Calculated properties

formula & space group & system & experiment & functional & remark & result \\
\hline
NiCo6Fe2Lu3 & R-3m & - & - & PET-OMat-S (machine-learned potential) & - & modulus of rigidity (Hill average) 44.92 GPa; E_VRH 119.9 GPa; C11 182.6 GPa; C12 97.07 GPa; C13 81.13 GPa; C33 207.1 GPa \\
In2ZnTi3 & P4/mmm & - & - & PET-MAD-S 1.6 (machine-learned potential) & - & modulus of rigidity (Hill average) 47.50 GPa; E_VRH 122.3 GPa; C11 153.1 GPa; C12 53.75 GPa; C13 78.08 GPa; C33 135.8 GPa \\
Na2BrI & R-3m & - & - & PBEsol+D3 & - & modulus of rigidity (Hill average) 11.86 GPa; E_VRH 30.13 GPa; energy relative to the Imma phase -5.82 meV per atom; ν_VRH 0.271; speed of sound (longitudinal, polycrystalline) 3.192 km s⁻¹ \\
NiAgAl2 & Fm-3m & - & - & PET-OMat-S (machine-learned potential) & - & modulus of rigidity (Hill average) 35.19 GPa; E_VRH 96.70 GPa; C11 148.0 GPa; C12 117.5 GPa; C44 60.96 GPa; ν_VRH 0.374 \\
CrSrSi4O10 & P4/ncc & - & - & HISS & - & modulus of rigidity (Hill average) 39.10 GPa; E_VRH 103.7 GPa; C11 211.3 GPa; C12 92.18 GPa; C13 60.21 GPa; C33 107.9 GPa \\
Sn3Br8 & P21/c & - & - & r2SCAN+rVV10 & - & modulus of rigidity (Hill average) 8.69 GPa; E_VRH 22.44 GPa; ν_VRH 0.291 \\
PdFeSe4 & P-1 & - & - & PET-OMat-S (machine-learned potential) & - & modulus of rigidity (Hill average) 47.18 GPa; E_VRH 121.5 GPa; highest Gamma-point phonon wavenumber of the calculated cell 257.0 1/cm; E − E(P21/c ordering) 5.448 meV per atom; ν_VRH 0.288; speed of sound (longitudinal, polycrystalline) 4.672 km s⁻¹ \\
BaB6 & Pm-3m & - & Young's modulus 385.4 GPa (293 K) & DFT-PBEsol & - & modulus of rigidity (Hill average) 134.0 GPa; E_VRH 310.2 GPa; C11 398.1 GPa; C12 27.50 GPa; C44 107.6 GPa; ν_VRH 0.158 \\
Pt5Ba6O15 & R32 & - & - & SevenNet-0 (machine-learned potential) & - & modulus of rigidity (Hill average) 27.39 GPa; E_VRH 73.73 GPa; C11 112.7 GPa; C12 56.80 GPa; C13 50.98 GPa; C33 190.1 GPa \\
ZrNb4B6 & Cmmm & - & - & PET-OMat-S (machine-learned potential) & - & modulus of rigidity (Hill average) 196.0 GPa; E_VRH 467.0 GPa; ν_VRH 0.191; speed of sound (longitudinal, polycrystalline) 8.503 km s⁻¹; speed of sound (shear waves, polycrystal) 5.253 km s⁻¹; Debye characteristic temperature from elastic data 770.6 K \\
ScCsTe2 & P63/mmc & - & - & SevenNet-0 (machine-learned potential) & - & modulus of rigidity (Hill average) 9.79 GPa; E_VRH 25.57 GPa; C11 36.61 GPa; C12 15.32 GPa; C13 14.85 GPa; C33 34.85 GPa \\
ScZn2LiO4 & I-42m & with the lattice vectors of LiZn2GaO4 & - & DFT-PBEsol & - & modulus of rigidity (Hill average) 28.20 GPa; E_VRH 79.04 GPa; C11 150.6 GPa; C12 126.4 GPa; C13 125.9 GPa \\
Ti3Te2Se & R32 & - & - & PET-OMat-S (machine-learned potential) & - & modulus of rigidity (Hill average) 64.38 GPa; E_VRH 157.9 GPa; C11 149.4 GPa; C12 53.99 GPa; C13 64.30 GPa; C33 220.0 GPa \\
Co2PtPdNi4 & Pmm2 & - & - & MACE-MPA-0 (machine-learned potential) & - & modulus of rigidity (Hill average) 95.81 GPa; E_VRH 249.0 GPa; ν_VRH 0.299; speed of sound (longitudinal, polycrystalline) 5.493 km s⁻¹; speed of sound (shear waves, polycrystal) 2.940 km s⁻¹; Debye characteristic temperature from elastic data 424.1 K \\
LiSbSe2 & R-3m & with the lattice vectors of InSbSe2 & - & PET-OMat-S (machine-learned potential) & - & modulus of rigidity (Hill average) 7.07 GPa; E_VRH 18.51 GPa; C11 46.07 GPa; C12 9.41 GPa; C13 1.32 GPa; C33 33.20 GPa \\
Ag3Co4 & R-3m & - & - & SevenNet-l3i5 (machine-learned potential) & - & modulus of rigidity (Hill average) 49.93 GPa; E_VRH 135.2 GPa; C11 228.7 GPa; C12 126.6 GPa; C13 93.00 GPa; C33 306.6 GPa \\
PdIr4Nb5 & P4/mmm & - & - & MACE-MPA-0 (machine-learned potential) & - & modulus of rigidity (Hill average) 98.91 GPa; E_VRH 260.8 GPa; C11 401.7 GPa; C12 149.4 GPa; C13 162.1 GPa; C33 400.0 GPa \\
AuHf3N & Pm-3m & - & - & PET-OMat-S (machine-learned potential) & - & modulus of rigidity (Hill average) 74.94 GPa; E_VRH 196.2 GPa; C11 300.1 GPa; C12 106.8 GPa; C44 63.16 GPa; ν_VRH 0.309 \\
Ba5N4 & Cmce & - & - & SevenNet-0+D3(BJ) (machine-learned potential) & doubtful: it relaxed to a cell whose proportions differ from the given one's by over 8% & modulus of rigidity (Hill average) 11.71 GPa; E_VRH 31.03 GPa; ν_VRH 0.325; speed of sound (longitudinal, polycrystalline) 2.784 km s⁻¹; speed of sound (shear waves, polycrystal) 1.417 km s⁻¹; Debye characteristic temperature from elastic data 165.0 K \\
MnNa2F6 & P-31m & - & - & PET-OMat-S (machine-learned potential) & - & modulus of rigidity (Hill average) 25.00 GPa; E_VRH 63.14 GPa; ν_VRH 0.263; speed of sound (longitudinal, polycrystalline) 5.066 km s⁻¹; speed of sound (shear waves, polycrystal) 2.874 km s⁻¹; Debye characteristic temperature from elastic data 403.6 K \\
Sr3AsClBr2 & P4/mmm & - & - & DFT (r2SCAN) & - & modulus of rigidity (Hill average) 21.45 GPa; E_VRH 52.94 GPa; C11 82.25 GPa; C12 10.04 GPa; C13 8.83 GPa \\
RuAs4 & C2221 & - & - & SevenNet-l3i5 (machine-learned potential) & - & modulus of rigidity (Hill average) 33.82 GPa; E_VRH 92.49 GPa; ν_VRH 0.368; speed of sound (longitudinal, polycrystalline) 4.849 km s⁻¹; speed of sound (shear waves, polycrystal) 2.219 km s⁻¹; Debye characteristic temperature from elastic data 277.2 K \\
Y2CaO4 & Fd-3m & - & - & DFT (r2SCAN) & - & modulus of rigidity (Hill average) 49.20 GPa; E_VRH 129.9 GPa; C11 166.6 GPa; C12 97.89 GPa; C44 62.58 GPa \\
BCl3 (boron trichloride) & P63/m & under 8 GPa & - & DFT (LDA) & - & modulus of rigidity (Hill average) 28.75 GPa; E_VRH 74.33 GPa; C11 123.2 GPa; C12 37.07 GPa; C13 32.83 GPa \\